DFT results

Task: estimate the r²SCAN+U result for tetragonal Ni₄(PO₄)₃ (I4̄2d, tetragonal).
Answer: mean Bader atomic volume of nickel 8.5 Å3, mean Bader atomic volume of phosphorus 2.8 Å3 and mean Bader atomic volume of oxygen 12.6 Å3